Computed values

CdI2-type SiS2 (space group P-3m1) by RPA@r²SCAN -> total energy with respect to the P6322 structure -237.2 meV/atom